1. trigonal BaTaSbO₆ (space group P312, no. 149): DFT-LDA mixing enthalpy with respect to P3̄1m BaTa₂O₆ and P3̄1m BaSb₂O₆ 36.48 meV/atom
2. CaIrO3-type NaCoF₃, (1 1 0) slab, thickness t = 11.4 Å: r²SCAN+rVV10 maximum local spin moment 2.692 μ_B
3. tetragonal LaVO4 (space group I41/amd), W substituting for V, 25% W: TASK total spin moment per cell 1 μ_B, maximum local spin moment 0.329 μ_B
4. Mg5RhAg (space group P4/mmm), neutral Ag interstitial, 28-atom cell: r2SCAN meta-GGA maximum host-atom displacement 0.140 Å
5. trigonal NiSe₂ (space group P3̄m1, no. 164), two-dimensional (2D) nanosheet, layer count 2: HISS (remark: doubtful: this k-mesh is coarse for a metal) electron work function 5.11 eV
6. MgZr3Ru4 (space group C2/m): MACE-MPA-0 (machine-learned potential) V/N 17.0 Å³ per atom
7. rhombohedral IrNi (space group R3̄m, no. 166), (101̄0) slab, thickness t = 5.3 Å: r²SCAN+rVV10 net spin moment 0.55 μB/atom
8. RhAg2Zn5 (space group I4/mmm): PET-MAD-S 1.6 (machine-learned potential) VRH shear modulus G 33.36 GPa, VRH Young's modulus 90.44 GPa, C11 131.4 GPa, C12 87.98 GPa, C13 96.72 GPa, C33 114.4 GPa
9. phi-AgIn₂: HSE06 hybrid DFT (remark: doubtful) electronic DOS in a window of about ±0.4 eV centered on the Fermi energy 0.318 states/eV per atom
10. triclinic BaFeN₃ (space group P1̄, no. 2): mBEEF electronic DOS in a window of about ±0.4 eV centered on the Fermi energy 0.308 states/eV per atom, spin polarization near the Fermi level 25.91 %, maximum local spin moment 1.017 μ_B
11. tetragonal NbIr₂Rh (space group P4/mmm, no. 123): HISS C33 578.1 GPa, C44 276.1 GPa, ν (Hill average) 0.232
12. monoclinic Sn₅HgSe₆ (space group C2/m, no. 12), neutral v_{Sn} (site 1 of 3), 36 atoms per supercell, pure elements as reference: SevenNet-0 (machine-learned potential) ΔEf 0.41 eV
13. cubic SrPbAl₂O₆ (space group Fm3̄m, no. 225): GGA-PBEsol polycrystalline shear wave velocity 3.410 km s⁻¹, elastic Debye temperature θD 512.9 K
14. orthorhombic W₂Mo₂CrC₅ (space group Amm2, no. 38), O_{C} (site 4 of 5), 1 out of 25: r2SCAN meta-GGA electronic DOS in a window of about ±0.4 eV centered on the Fermi energy 0.182 states/eV per atom
15. Hf2WTiO8 (space group Imm2): BLYP (remark: doubtful: it includes the strain energy of another functional's geometry) ΔEf -3.09 eV atom⁻¹
16. tetragonal La₂RuIrP₂O₂ (space group P4̄m2, no. 115), neutral Ru_{Ir}, 32 atoms per supercell: HSE06 hybrid DFT electronic DOS in a window of about ±0.4 eV centered on the Fermi energy 0.108 states/eV per atom